Simulation summary

formula & space group & functional & result \\
\hline
C$_{10}$H$_{10}$Cl$_2$N$_6$O & P$\bar{1}$, No. 2 & HSE06 & calculated band gap E$_g$ 4.5 eV \\
Rb$_7$Au$_5$O$_2$ & Immm, No. 71 & r²SCAN & bandgap pressure coefficient α$_P$ -10.9 meV/GPa; calculated derivative of the band gap with respect to ln V 0.20 eV; calculated change in the smallest direct energy gap per unit volumetric strain 0.09 eV; bulk modulus B 18.1 GPa \\